formula & space group & method & average volume per atom [Å^3/atom] \\
\hline
GaIn$_{2}$P$_{2}$As & I4mm, no. 107 & r2SCAN & 20.3 \\
NbHf$_{3}$C$_{2}$Si$_{2}$ & P3m1, no. 156 & PET-OMat-S (machine-learned potential) & 15.2 \\